Crystal  Symmetry  System  Functional  Remark  Result
β-Si3N4(0001) with 6.0 NH2 and 6.0 NH per nm²  -  band of the scissor of NH2 bonded to Si (7 modes per cell) at the reacting site before the step N-H* + MoCl5 → N-MoCl4* + HCl, 1.5 nm² cell  rev-vdW-DF2  such values missed their lab check in r2SCAN+rVV10  harmonic wavenumber (intensity-weighted mean) 1483 cm-1
amorphous SiO<sub>2</sub> with 4.1 OH/nm²  -  band of the Si-O stretch of OH bonded to Hf and Si (one mode per cell) at the reacting site before the step O-H* + O-HfCl3* → (O)2HfCl2* + HCl (earlier: HfCl4 binds at O-H and loses Cl as HCl), slab model with a cell area of 1.5 nm²  rev-vdW-DF2  such values missed their lab check in r2SCAN+rVV10; one small patch, and a learned potential made the glass  harmonic wavenumber 821 cm-1
H-covered Si(001)-2×1  -  band of the wag of GeH2 bonded to two Si (mixed with the twist of GeH2 bonded to two Si; one mode per cell) at the reacting site before the step H* + H* → H2(g) (with one atom from each of two neighbouring top atoms that aren't dimerised (SiH-H and GeH-H); each site atom also has an outer H), 2.4 nm² cell  rev-vdW-DF2  -  harmonic wavenumber 559 cm-1
clean Si0.25Ge0.75(001)-2×1  -  band of the rock of SiH3 bonded to Si (mixed with the motion of the slab's own bonds; 2 modes per cell) at the reacting site after the step SiH4(g) → SiH3* + H* (at the two atoms of one dimer (bare Si and bare Si)), slab model with a cell area of 2.5 nm²  r²SCAN+rVV10  the product may have lower forms  harmonic wavenumber (intensity-weighted mean) 516 cm-1; harmonic wavenumber with D in place of H 407 cm-1
α-Al2O3  R-3c  Cl on O's site next to interstitial H, charge +2, C1 symmetry, local vibrational mode: the highest of 3, mainly a stretch of O-H  HSE06 at r²SCAN's lattice  rough, as the stretch pulls hard on its neighbours  harmonic wavenumber 3389 cm-1
Ge(001)-(2×1) surface terminated with hydrogen except at the reaction site  -  band of the bend of GeH bonded to two Ge (the higher in wavenumber of 2 such; one mode per cell) at the reacting site after the step GeH3* → GeH* + H2(g) (at the two atoms of one dimer (Ge-GeH3 and Ge-H)), slab model with a cell area of 2.6 nm²  rev-vdW-DF2  the product may have lower forms  harmonic wavenumber 594 cm-1
wurtzite zinc(II) oxide  -  Li-on-Zn substitution paired with interstitial H, charge 0, C3v symmetry, local vibrational mode: the 2nd highest of 5, a bend or wag of H across its bond to O, 2-fold degenerate  RPBE at r²SCAN's lattice  -  harmonic wavenumber 690 cm-1
hexagonal lanthanum(III) oxide  P-3m1  Zr-on-La substitution paired with a native O interstitial, charge -1, C3 but nearly C3v symmetry, local vibrational mode: the highest of 2, an asymmetric Zr-O-O stretch  PBEsol at r²SCAN's lattice  its lab check passed, but had no case like this  harmonic wavenumber 712 cm-1
baddeleyite-type hafnium dioxide  -  C-on-O substitution paired with a Ti-on-Hf substitution, charge +4, at a 3-fold site of O, C1 symmetry, local vibrational mode: the 3rd highest of 3  r2SCAN  its lab check passed, but had no case like this; may lie within the host's longitudinal optical band  harmonic wavenumber 837 cm-1; harmonic wavenumber (¹³C in place of ¹²C at the defect's C) 833 cm-1
gaseous Cd(OH)⁺  -  singlet, cation of: hydroxocadmium  ωB97X-D3(BJ)  -  harmonic wavenumber (mode 1 of 3 in ascending order) 608 cm-1; harmonic wavenumber (mode 2 of 3 in ascending order) 897 cm-1; harmonic wavenumber (mode 3 of 3 in ascending order) 3807 cm-1
HfZrO4  Pc  interstitial H next to interstitial H, polar orthorhombic phase, Hf and Zr in alternate (001) planes, charge 0, C1 symmetry, local vibrational mode: the highest of 4, mainly a stretch of H-H  HSE06 at r²SCAN's lattice  -  harmonic wavenumber 4247 cm-1
wurtzite aluminium nitride  -  B-on-Al substitution paired with a Be-on-Al substitution, charge -1, C1 symmetry, local vibrational mode: the only one, in a phonon gap  PBEsol at r²SCAN's lattice  its lab check passed, but had no case like this  harmonic wavenumber 590 cm-1
bare Cu(111) surface  -  band of the symmetric Cu-N stretch of NH bonded to C and two Cu (one mode per cell) at the reacting site after the step aniline → NHPh* + H* (aniline dissociates at a bond to H), slab model with a cell area of 0.9 nm²  r²SCAN+rVV10  such values missed their lab check in r2SCAN+rVV10; the product may have lower forms  harmonic wavenumber 344 cm-1; harmonic wavenumber with D in place of H 325 cm-1
bare Ru(0001)  -  band of the in-plane vibration of H bonded to three Ru (the higher in wavenumber of 2 such; one mode per cell) at the reacting site after the step EtSH → SEt* + H* (EtSH dissociates at a bond to H), 1.0 nm² cell  PBEsol  such values missed their lab check in r2SCAN+rVV10; the product may have lower forms  harmonic wavenumber 843 cm-1
gaseous PCl3⁺  -  doublet, cation of: phosphorus trichloride  ωB97X-D3(BJ)  -  harmonic wavenumber (mode 1 of 6 in ascending order) 198 cm-1; harmonic wavenumber (mode 2 of 6 in ascending order) 198 cm-1; harmonic wavenumber (mode 3 of 6 in ascending order) 275 cm-1; harmonic wavenumber (mode 4 of 6 in ascending order) 524 cm-1; harmonic wavenumber (mode 5 of 6 in ascending order) 681 cm-1; harmonic wavenumber (mode 6 of 6 in ascending order) 681 cm-1
4H-carborundum  -  Mg-on-Si substitution paired with interstitial H, 4H polytype, charge -1, Cs symmetry, local vibrational mode: the highest of 3, mainly a stretch of C-H  PBEsol at r²SCAN's lattice  rough, as the stretch pulls hard on its neighbours  harmonic wavenumber 2829 cm-1